First-principles data

Crystal	Space group	System	Functional	Remark	Result
BaCaNI	Pmm2	-	LAK	-	electronic density of states near the Fermi level (within about 0.2 eV) 0.062 states/eV per atom
MoRu2Ni2Al4	P3m1	-	rSCAN	-	electronic density of states near the Fermi level (within about 0.2 eV) 0.702 states/eV per atom
LiNi2Si	P63/mmc	-	DFT (PBEsol)	doubtful	electronic density of states near the Fermi level (within about 0.2 eV) 0.557 states/eV per atom
LiCu2P2	I4/mmm	+2.4% uniaxial strain along [001]	DFT-LDA	-	electronic density of states near the Fermi level (within about 0.2 eV) 0.178 states/eV per atom; E_strain 4.647 meV per atom; applied uniaxial stress (σ > 0 for tension) 4.400 GPa
LaTi2BiO6	R32	-	r2SCAN meta-GGA	-	electronic density of states near the Fermi level (within about 0.2 eV) 0.402 states/eV per atom
B32 LiGa	-	-	r2SCAN meta-GGA	doubtful	electronic density of states near the Fermi level (within about 0.2 eV) 0.070 states/eV per atom
Sc3PbC	Pm-3m	-	PW91	-	electronic density of states near the Fermi level (within about 0.2 eV) 0.523 states/eV per atom
MgFeO3	R-3	+2% uniaxial strain along [0001]	DFT-LDA	-	electronic density of states near the Fermi level (within about 0.2 eV) 0.562 states/eV per atom; spin polarisation near the Fermi level -100 %; largest atomic spin magnetic moment 1.660 μ_B
ordered Mg0.5Cd0.5Ag	Fm-3m	-	DFT-LDA	-	electronic density of states near the Fermi level (within about 0.2 eV) 0.253 states/eV per atom; Fermi-surface average of vF 13.91 10⁵ m/s
Ti2W	Cmmm	on the lattice of Hf2W	DFT (PBE)	-	electronic density of states near the Fermi level (within about 0.2 eV) 1.970 states/eV per atom
NiCu4	R-3m	-2.4% uniaxial strain along [0001]	AM05	-	electronic density of states near the Fermi level (within about 0.2 eV) 0.472 states/eV per atom
CsCl-type CuZr	-	+1% biaxial strain in the (111) plane	DFT (PBE)	-	electronic density of states near the Fermi level (within about 0.2 eV) 1.423 states/eV per atom; Fermi-surface average of vF 2.866 10⁵ m/s; E_strain 1.910 meV per atom; average in-plane normal stress (+ tensile, − compressive) 1.753 GPa
CrTiHfN3	Imm2	+1% biaxial strain in the (001) plane	DFT-LDA	-	electronic density of states near the Fermi level (within about 0.2 eV) 0.385 states/eV per atom; spin polarisation near the Fermi level -18.38 %; largest atomic spin magnetic moment 1.899 μ_B
ordered PtRuGe0.5Si1.5	Pm	+1.5% biaxial strain in the (001) plane	r2SCAN meta-GGA	doubtful	electronic density of states near the Fermi level (within about 0.2 eV) 0.094 states/eV per atom
ZnSiN2	P-6m2	-	PBE+D3(BJ)	-	electronic density of states near the Fermi level (within about 0.2 eV) 0.273 states/eV per atom; Fermi-surface average of vF 5.004 10⁵ m/s
YNi2B2C	I4/mmm	-	PW91	-	electronic density of states near the Fermi level (within about 0.2 eV) 0.486 states/eV per atom
TaAg	P4/nmm	+4.5% shear strain between [110] and [001]	r2SCAN meta-GGA	-	electronic density of states near the Fermi level (within about 0.2 eV) 0.786 states/eV per atom; Fermi-surface average of vF 4.228 10⁵ m/s; E_strain 8.848 meV per atom; σ_shear 3.582 GPa
B2 RuTa	-	-	TPSS	-	electronic density of states near the Fermi level (within about 0.2 eV) 1.493 states/eV per atom; Fermi-surface average of vF 3.105 10⁵ m/s
Fe2Co3Pt3	P4mm	-1% uniaxial strain along [100]	DFT (PBEsol)	-	electronic density of states near the Fermi level (within about 0.2 eV) 0.824 states/eV per atom; spin polarisation near the Fermi level -35.18 %; largest atomic spin magnetic moment 2.896 μ_B; E_strain 0.696 meV per atom; applied uniaxial stress (σ > 0 for tension) -1.835 GPa
Ag5NiSn2	Pmm2	+1.6% uniaxial strain along [001]	DFT-LDA	-	electronic density of states near the Fermi level (within about 0.2 eV) 0.329 states/eV per atom; E_strain 1.277 meV per atom; applied uniaxial stress (σ > 0 for tension) 1.353 GPa
ZrBrCl	P4/nmm	-	WC	-	electronic density of states near the Fermi level (within about 0.2 eV) 1.516 states/eV per atom
TiTa2Si6	C222	-	DFT (PBE)	-	electronic density of states near the Fermi level (within about 0.2 eV) 0.234 states/eV per atom
AuPdZn2	Fm-3m	-	PBEsol+SOC	-	electronic density of states near the Fermi level (within about 0.2 eV) 0.328 states/eV per atom; Fermi-surface average of vF 10.70 10⁵ m/s
ordered NbMo0.5W0.5S4	-	nanosheet	DFT-LDA	-	electronic density of states near the Fermi level (within about 0.2 eV) 0.477 states/eV per atom